{"compound": "double perovskite Ba2MgMoO6", "system": "Sb_{Mg} center, substitution level 1/4", "method": "HSE06", "remark": "doubtful: it includes the strain energy of another functional's geometry", "substitution energy [eV]": 5.22}
{"compound": "CuSn2GaO4", "space_group": "C2/m", "method": "PBEsol", "volume [Å³ per atom]": 13.8}
{"compound": "(101)-oriented tetragonal Co4 Rh1 surface", "space_group": "I4/mmm, no. 139", "system": "10.1-Å-thick slab", "method": "PBEsol", "mean distance to the nearest neighbour [Å]": 2.399, "distance between the film's outermost nuclei [Å]": 9.140, "shortest distance between two atoms [Å]": 2.328}
{"compound": "tetragonal Ga1 Y3 Zn2", "space_group": "P4/mmm, no. 123", "method": "OFR2", "density of states within about 0.4 eV of the Fermi level [states/eV per atom]": 0.737}